AgNCO in P21/m, Pb substituting for Ag, 1 in 8 by r²SCAN+D3(BJ) => energy of substitution 0.30 eV